Calculated properties

[r2SCAN+rVV10] Rb2Cd2USe4 (C2/m): shortest Cd–Se distance = 2.72 angstrom, shortest U–Se distance = 2.78 angstrom, shortest Rb–Se distance = 3.36 angstrom
[r2SCAN+rVV10] Cs2US2Br4 (C2/m, No. 12): shortest U–S distance = 2.35 angstrom, shortest U–Br distance = 2.76 angstrom, shortest Cs–Br distance = 3.70 angstrom
[DFT (r2SCAN)] Cs3Hg2PdF9 (P-3m1, No. 164): shortest Pd–F distance = 2.18 angstrom, shortest Hg–F distance = 2.29 angstrom, shortest Cs–F distance = 3.18 angstrom
[DFT (r2SCAN)] CaScSn (Pnma, No. 62): shortest Sc–Sn distance = 2.99 angstrom, shortest Ca–Sn distance = 3.32 angstrom
[r2SCAN+rVV10] PSeCl (C2/m, No. 12): shortest P–Cl distance = 2.07 angstrom, shortest P–Se distance = 2.30 angstrom
[DFT (r2SCAN)] Li2Hg2In (P4/mbm): shortest Li–Hg distance = 2.77 angstrom, shortest Hg–In distance = 3.03 angstrom
[DFT (r2SCAN)] HfZrTa2Sn2 (I4mm): Ta–Ta nearest-neighbor distance = 2.87 angstrom, shortest Hf–Sn distance = 2.90 angstrom, shortest Zr–Sn distance = 2.91 angstrom
[r2SCAN+U] alpha1-Cr2P2O7: shortest P–O distance = 1.49 angstrom, shortest Cr–O distance = 1.97 angstrom
[r2SCAN+U] MnP2O7 (P21/c, No. 14): shortest P–O distance = 1.51 angstrom, shortest Mn–O distance = 1.87 angstrom
[DFT (r2SCAN)] Y3Fe7B2 (R-3m, No. 166): shortest Fe–B distance = 2.11 angstrom, Fe–Fe nearest-neighbor distance = 2.56 angstrom, shortest Y–Fe distance = 3.00 angstrom
[DFT (r2SCAN)] Ca2RuGa2 (Immm, No. 71): shortest Ru–Ga distance = 2.49 angstrom, shortest Ca–Ga distance = 3.13 angstrom
[DFT (r2SCAN)] MnPd9Al2 (P4/mmm, No. 123): shortest Pd–Al distance = 2.72 angstrom, Pd–Pd nearest-neighbor distance = 2.72 angstrom, shortest Mn–Pd distance = 2.76 angstrom
[DFT (r2SCAN)] SrPtP (P213, No. 198): shortest Pt–P distance = 2.33 angstrom, shortest Sr–P distance = 3.09 angstrom
[r2SCAN+U] NaU3O8 (P-62m): shortest U–O distance = 2.11 angstrom, shortest Na–O distance = 2.37 angstrom
[DFT (r2SCAN)] FeNi4Ga (C2/m, No. 12): shortest Fe–Ni distance = 2.46 angstrom, Ni–Ni nearest-neighbor distance = 2.46 angstrom, shortest Ni–Ga distance = 2.48 angstrom
[DFT (r2SCAN)] La3Al2Si3 (Cmcm, No. 63): Si–Si nearest-neighbor distance = 2.35 angstrom, shortest Al–Si distance = 2.49 angstrom, shortest La–Si distance = 3.08 angstrom, shortest La–Al distance = 3.16 angstrom
[r2SCAN+U+rVV10] Ti3SCl7 (P3, No. 143): shortest Ti–Cl distance = 2.39 angstrom, shortest Ti–S distance = 2.41 angstrom
[DFT (r2SCAN)] RhGaGe (F-43m): shortest Rh–Ga distance = 2.54 angstrom, shortest Rh–Ge distance = 2.54 angstrom
[DFT (r2SCAN)] Rh5Pt2 (I4/mmm): Rh–Rh nearest-neighbor distance = 2.66 angstrom, Pt–Pt nearest-neighbor distance = 2.71 angstrom
[DFT (r2SCAN)] LiTa4O8 (Cm, No. 8): shortest Ta–O distance = 1.94 angstrom, shortest Li–O distance = 1.96 angstrom
[r2SCAN+U] RaVF6 (C2/m, No. 12): shortest V–F distance = 1.84 angstrom, shortest Ra–F distance = 2.84 angstrom
[DFT (r2SCAN)] Pd2CrSe2 (Ibam): shortest Cr–Se distance = 2.45 angstrom, shortest Pd–Se distance = 2.50 angstrom
[DFT (r2SCAN)] Cu2Ge2As3P (C2): shortest Cu–P distance = 2.24 angstrom, shortest Cu–As distance = 2.35 angstrom, shortest Ge–P distance = 2.35 angstrom
[r2SCAN+rVV10] RbCu4Br7 (Pmn21): shortest Cu–Br distance = 2.36 angstrom, shortest Rb–Br distance = 3.62 angstrom
[DFT (r2SCAN)] Y3AgGeS7 (P63, No. 173): shortest Ge–S distance = 2.19 angstrom, shortest Ag–S distance = 2.43 angstrom, shortest Y–S distance = 2.77 angstrom
[r2SCAN+rVV10] CsH2TeCl8 (P-1, No. 2): shortest H–Cl distance = 1.30 angstrom, shortest Te–Cl distance = 2.44 angstrom, shortest Cs–Cl distance = 3.59 angstrom
[DFT (r2SCAN)] Sr2CaRh4As3 (P-4m2, No. 115): shortest Rh–As distance = 2.39 angstrom, shortest Ca–Rh distance = 2.74 angstrom, shortest Sr–Rh distance = 3.18 angstrom
[DFT (r2SCAN)] Sr2CaPd2Pt7 (R-3m, No. 166): shortest Pd–Pt distance = 2.69 angstrom, Pt–Pt nearest-neighbor distance = 2.70 angstrom, shortest Sr–Pt distance = 3.12 angstrom, shortest Ca–Pd distance = 3.13 angstrom
[DFT (r2SCAN)] NaLi6IrO6 (C2/m, No. 12): shortest Li–O distance = 1.86 angstrom, shortest Ir–O distance = 1.94 angstrom, shortest Na–O distance = 2.39 angstrom
[DFT (r2SCAN)] Ca2Pt4InGe3 (P-4m2): shortest Pt–Ge distance = 2.42 angstrom, shortest Pt–In distance = 2.65 angstrom, shortest Ca–Pt distance = 3.24 angstrom
[r2SCAN+rVV10] In3Sb (P63/mmc, No. 194): In–In nearest-neighbor distance = 3.25 angstrom, shortest In–Sb distance = 3.27 angstrom
[DFT (r2SCAN)] Sr12Zn6Al (Im-3, No. 204): Zn–Zn nearest-neighbor distance = 2.53 angstrom, shortest Sr–Zn distance = 3.24 angstrom, shortest Sr–Al distance = 3.88 angstrom